First-principles data

1. alpha-quartz SiO2 (P3121), neutral Cu interstitial, 27-atom cell, Si-rich: PBE+D3(BJ) (remark: doubtful: it includes the strain energy of another functional's geometry) E_form 4.6 eV
2. NaLiNb2O6 (R3): DFT (PBE) formation energy -2.6 eV per atom
3. cubic aluminium nitride (F-43m): DFT-LDA calculated largest gap near EF 3.219 eV, calculated energy gap between occupied and unoccupied states 3.219 eV; vs lab value: band gap 5.34 eV (zinc blende, indirect)
4. CaAg (Cmcm), neutral Ag vacancy, 24-atom cell, Ca-rich: DFT (PBE) E_form 0.1 eV